With PET-OMAD-S (machine-learned potential), we obtain for TaTi2W3 in Amm2 (remark: without LO-TO splitting) a highest zone-center phonon of 252 cm-1.